{"formula": "monoclinic MnFe2Co2", "sg": "#12", "case": "(001) facet, d_slab = 13.6 Å", "xc": "GGA-PBE", "net magnetization [μ_B/atom]": 2.3}
{"formula": "monoclinic CrPd3Co2O6", "sg": "#12", "xc": "GGA-PBEsol", "net magnetization [μ_B/atom]": 0.2}
{"formula": "GeMoTe3", "case": "sheet", "xc": "GGA-PBE", "remark": "not the ground state; doubtful", "net magnetization [μ_B/atom]": 0.5}
{"formula": "B2 NiMn", "sg": "#221", "case": "(110) facet, d_slab = 6.1 Å", "xc": "revPBE", "net magnetization [μ_B/atom]": 2.2}